Task: estimate the HSE06 result for a B-for-Al substitution complexed with an O-for-N substitution in w-aluminum nitride (global-minimum configuration found for each charge state) (remark: not checked against measurements).
Answer: ΔV_rel (q = -1, EF = EV) -3.0 Å^3, relaxation volume at charge -1, Fermi level at the bottom of the conduction band -10.0 Å^3, gradient of formation energy against tensile biaxial strain, (001) plane, charge -1, p-type limit (EF at VBM) -34 meV/%, strain derivative of the defect formation energy for uniaxial stress along [100] (tensile strain positive), charge state -1, EF at the VBM, minimum over defect orientations -57 meV/% and formation energy change per unit tensile strain under [100] uniaxial stress, highest value over orientations, q = -1, EF at the valence band maximum 78 meV/%

Q: What does LC-ωPBE-D3(BJ)/SMD//B3LYP-D4 give for hydrolysis of the Ge–Si bond in the SiGe cluster model GeH₂(OH)-SiH₃ by H2O in aqueous solution (direct mechanism in pure water, no adduct, 3 extra explicit H2O) (remark: this method missed its lab check; in ωB97M-V/SMD it lies below a neighboring minimum, so is no barrier from that side)?
A: The free energy at 25 °C of the second activated complex (2 hydrogen transfers) relative to the sum of the individual reactant free energies is 155.4 kJ mol⁻¹.

Task: estimate the binary-encounter-Bethe (BEB) theory on Hartree-Fock orbitals with an ωB97M-V threshold result for gaseous SiMe2(OH) (name: hydroxodimethylsilicon) (remark: not checked against measurements).
Answer: Maxwellian EII rate coefficient at kT_e = 2 eV 5.5e-16 m³/s, Maxwellian EII rate coefficient at kT_e = 3 eV 3e-15 m³/s, Maxwellian EII rate coefficient at kT_e = 5 eV 1.6e-14 m³/s and Maxwellian EII rate coefficient at kT_e = 10 eV 7.6e-14 m³/s

Task: estimate the RPBE//r2SCAN+rVV10 result for the etch step (*O)SiF3 + HF(g) → *OH + SiF4(g) (HF breaking the last Si-O back bond; once the site has reacted with 1 HF) on OH-covered amorphous SiO₂ (4.1 nm⁻²) (four-coordinate silicon site, initial bond distances 1.56, 1.57 and 1.57 Å to fluorine and 1.59 Å to oxygen, 1.45 nm² cell) (remark: r2SCAN+rVV10 missed its lab check on barriers; one patch of a glass that a learned potential made; one site of one small amorphous model; the saddle covers only part of the step; the surface is metastable, as it has a lower form).
Answer: intrinsic activation energy (relative to the adsorbed reactant) 1.51 eV, energy of the transition state relative to the isolated reactants 1.13 eV and Ea,rev (from the adsorbed products) 1.18 eV

Task: estimate the r2SCAN + T-matrix and Boltzmann transport result for a B-for-As substitution in zinc-blende aluminum arsenide (No. 216) (charge state -2, free-carrier scattering neglected, defect concentration 1 × 10²⁰ cm⁻³, T = 300 K, RTA) (remark: this method missed its lab check on dopants that give free carriers; the defect's scattering is probably a little low).
Answer: ν at 50% cumulative κL 1.9 THz and phonon mean free path ℓ at which the normalised accumulated κ is 50% 370 nm

Q: What does ωB97M-V/SMD//B3LYP-D4 give for the breaking of the Si-N bond by H₂PO₄⁻(aq) in SiN_x modeled as the cluster Si(NH₂)₃-NHSiH₃ (associative attack at 1 molar etchant, with 3 more water molecules included explicitly) (remark: this method missed its lab check; probably overstates the barrier, as another protonated group would leave first; ωB97M-V's Si-N barriers are far below those from measured etch rates)?
A: The gas-phase electronic contribution to ΔG‡ at 25 °C is 39.0 kJ mol⁻¹, the solvation part of ΔG_act (continuum model, T = 25 °C) is 16.9 kJ mol⁻¹, the ZPE contribution to ΔG‡ at 25 °C is -8.7 kJ mol⁻¹, the thermal enthalpy contribution to ΔG‡ at 25 °C is 0.2 kJ mol⁻¹ and the −TΔS contribution to ΔG‡ at 25 °C is -2.2 kJ mol⁻¹.

Task: estimate the r2SCAN on r2SCAN+rVV10 geometries result for one CH4 molecule in amorphous C₉₆H₅₄ (a-C:H, [H] = 36 at.%) (deepest energy well in a single cell, centered 2.32 Å from the closest atom of the undisturbed matrix, with a closest H–H contact of 1.84 Å) (remark: not checked against measurements; the glass is a bond-switching model).
Answer: insertion energy (from the gas phase, negative when bound) 0.69 eV

Q: What does transition-state theory on optB88-vdW//r2SCAN+rVV10 give for triisobutylaluminium adsorbed on bare molybdenum(110) (in-plane cell area 1.54 nm², pressure of the gas 10 Pa) (remark: not checked against measurements)?
A: The log10 of the equilibrium fractional coverage by the intact molecule at 250 °C, ignoring reactions is 0.0.

Task: estimate the HSE06 on r2SCAN geometries result for a Zn atom (neighbours O at 1.98, 1.99 and 2.13 Å; H at 1.63 Å; nearest metal Ga at 2.97 Å; 1.63 Å from the defect) at interstitial H (charge -1; as H on metal; nearest metals Zn at 1.6 Å, Ga at 1.8 Å, Zn at 2.8 Å, Zn at 2.9 Å and Ga at 2.9 Å) in amorphous oxide with a metal composition of In:Ga:Zn = 1:3:2 (remark: such values missed their lab check; a learned potential made the glass; usually not the lowest form at this charge).
Answer: C_Q (e²qQ/h) of ⁶⁷Zn 22.4 MHz and EFG asymmetry parameter η 0.28

Task: estimate the RPBE//rev-vdW-DF2 result for SiHN(CH₃)₂* → N(CH₃)₂* + SiH* on Si-terminated C54-TiSi₂(111).
Answer: activation barrier relative to the adsorbed reactant 0.87 eV

Q: What does r2SCAN give for an As dangling bond (backed by one As, one Ga and one In) with added F near the interface of Al2O3 on As-terminated In0.5Ga0.5As(001) (within In₀.₅Ga₀.₅As at 1.3 Å from interface 2, formed by Al₂O₃ and the lower In₀.₅Ga₀.₅As(001) surface terminated by arsenic) (remark: one site in one model; the site was built around H, so may be tight; a lower structure may be missing; the passivant doesn't stay bonded at the defect; the defect moves or rebonds away from this site; not checked against measurements)?
A: The passivation reaction energy relative to F₂ molecules, with the Fermi level at In₀.₅Ga₀.₅As midgap (negative if exothermic) is -3.51 eV and the passivation reaction energy (negative if exothermic) from HF, releasing 1/2 H2 (Fermi level at mid-gap of In0.5Ga0.5As) is -0.69 eV.

Task: estimate the LAK result for N_O in an amorphous-HfO₂ stack with TaN(001) electrodes on both sides (interface 1, 2.1 Å from the electrode's outermost plane, site bonded to 3 Hf and 1 Ta, 8.0×10¹³ /cm²) (remark: one site in one model; only its sign was checked against measurements).
Answer: change in the barrier to electrons at the gate electrode (positive when the effective work function goes up) 0.13 eV